Ca2Mg7Al3P9 (space group P63)
functional: diffusion Monte Carlo on cohesion (with LDA's fixed nodes, against r2SCAN)
diffusion Monte Carlo correction to the cohesive energy: -0.10 eV atom⁻¹

GeSi2Se6 (space group C2/c)
functional: r2SCAN+rVV10
ρ: 4.09 g/cm³
energy relative to the most stable decomposition products: 6 meV/atom
energy of cohesion: 3.75 eV atom⁻¹

tellurium dioxide (space group I-42d), (110)-oriented surface
functional: r2SCAN+rVV10
remark: perhaps lowered by a distortion
surface energy σ: 0.52 J/m^2

K3MnGa2O10H4 (space group P1)
functional: DFT-r2SCAN
calculated band gap: 0.91 eV